{"formula": "CaIrO3-type MgSiO3", "case": "Ag_Si, 1 in every 6 substituted", "measured": "undoped MgSiO3 (enstatite, Pbca): band gap 8.8 eV (300 K, normal-incidence specular reflectance)", "xc": "GGA-PBEsol", "calculated largest energy gap near the Fermi level [eV]": 3.120, "calculated HOMO-LUMO energy gap ΔEHL [eV]": 0.000}
{"formula": "Fe5GaSn2", "sg": "Cmmm", "xc": "LDA", "electronic density of states near the Fermi level (within about 0.4 eV) [states/eV per atom]": 1.122, "spin polarization near the Fermi level [%]": -44.14, "largest atomic spin magnetic moment [Bohr magnetons]": 2.282}
{"formula": "Ti3Au4Al", "sg": "I4/mmm", "xc": "GGA-PBEsol", "lowest zone-center optical phonon frequency (negative if imaginary) [cm^-1]": 46.87}
{"formula": "Ag2SnSb", "sg": "P21/m", "xc": "r²SCAN", "electronic density of states near the Fermi level (within about 0.4 eV) [states/eV per atom]": 0.348}
{"formula": "TaMoS4", "sg": "P1", "case": "V_S (q = 0) (site 4 of 4), 36-atom supercell, referenced to the pure elements", "xc": "optB88-vdW", "remark": "doubtful: it includes the strain energy of another functional's geometry", "ΔEf [eV]": 3.21}
{"formula": "CuO (100)", "sg": "I4/m", "case": "6.8 Å thick", "xc": "HSE06", "calculated electronic band gap [eV]": 0.00}
{"formula": "ZrNbGa", "sg": "P4/nmm", "xc": "OFR2", "calculated electronic band gap [eV]": 0.00}
{"formula": "ScPtAl", "sg": "Pnma", "xc": "r²SCAN", "V/N [Å^3/atom]": 17.5}
{"formula": "La4Y4Sn3GeO2", "sg": "Amm2", "xc": "r²SCAN", "density ρ [g/cm³]": 6.176, "mean nearest-neighbor separation [Å]": 2.764, "unit-cell parameter a [Å]": 6.588, "unit-cell parameter b [Å]": 6.589, "lattice constant c [Å]": 17.00, "mean interatomic distance between tin and its 9 nearest neighbouring atoms [Å]": 3.314}
{"formula": "monoclinic ZnAs2", "measured": "band gap 0.92 eV", "xc": "TASK", "calculated largest energy gap near the Fermi level [eV]": 0.954, "calculated HOMO-LUMO energy gap ΔEHL [eV]": 0.954}
{"formula": "NbWV2S8", "sg": "P3m1", "case": "Y_Nb, 1 in every 4 substituted", "xc": "HISS", "total magnetization of the cell [Bohr magnetons]": 8.094, "largest atomic spin magnetic moment [Bohr magnetons]": 1.187}
{"formula": "HfTi3V6Mo4", "sg": "Cm", "xc": "r²SCAN", "electronic density of states near the Fermi level (within about 0.4 eV) [states/eV per atom]": 1.293, "mixing energy relative to Ti2V3Mo2 and Hf2V3Mo2 in the R-3m structure [meV/atom]": 2.483}